Calculated properties

HSE06 hybrid DFT run on VGaO4 (Cmcm, No. 63) finished: average volume per atom = 11.6 Å³ per atom